Calculated properties

crystal & system & theory & remark & Bader charge of C (ground state) [e] & Bader charge of C (with the core hole, counting its charge) [e] & adsorbate's gain of Bader electrons with the core hole (which overstates the charge transfer) & range of the initial-state C 1s shifts over the like atoms (highest less lowest) [eV] \\
\hline
CH3-terminated amorphous SiO2 (4.1 Si-CH3 nm⁻²) & C atom (in C5H10O2; bonded to 3 H and C; one of 3 alike) of reacted tBuCOOH (turned into C6H13O2 (with CH3 from the slab, on Si)), coverage 0.69 per nm² & r2SCAN on r2SCAN+rVV10 geometries & one small patch, and a learned potential made the glass; other products may be lower & -0.01 & -1.12 & 0.14 & 0.07 \\